According to HSE06@PBE, an atomically thin sheet of PbSn<sub>3</sub>O<sub>4</sub> (space group Amm2, no. 38) (2-layer slab) (remark: doubtful) has an electron affinity (EA) of 2.53 eV.

At the PBE+D2 level, a sheet of 2H-NbS2 (space group P63/mmc) (3 layers) shows a density of electronic states g(E) within roughly 0.2 eV on either side of the Fermi level of 0.851 states/eV per atom.

According to PBE+D3(BJ), Ga<sub>4</sub>AlP<sub>5</sub> (100) (space group I-4m2, no. 119) (thickness t = 5.8 Å) has a calculated band gap of 0.39 eV.

At the MS2 level, the (11-20) surface of ZrTaCN (space group R3m) (8.0 Å film) (remark: doubtful: it includes the strain energy of another functional's geometry) shows a specific surface energy of 3.10 J m-2.